Task: estimate the MACE-MPA-0 (machine-learned potential) result for GaAl4P3As2 (space group R3m).
Answer: elastic constant C44 35.86 GPa, Poisson's ratio (Hill average) 0.298, Vickers hardness (empirical estimate) 6.137 GPa, longitudinal speed of sound in a polycrystal 6.625 km/s, transverse speed of sound in a polycrystal 3.557 km/s and elastic Debye temperature 423.7 K